DFT results

ZrPtZn2 [F-43m] by r²SCAN (remark: metallic, and in good metals electrons carry most of the heat) -> Pugh's ratio B/G 5.54, longitudinal elastic wave velocity (vl) 4.17 km s⁻¹, transverse speed of sound 1.59 km s⁻¹, mean sound velocity vm 1.80 km s⁻¹, Debye temperature TD 212 K, lower limit of lattice thermal conductivity 0.64 W m⁻¹ K⁻¹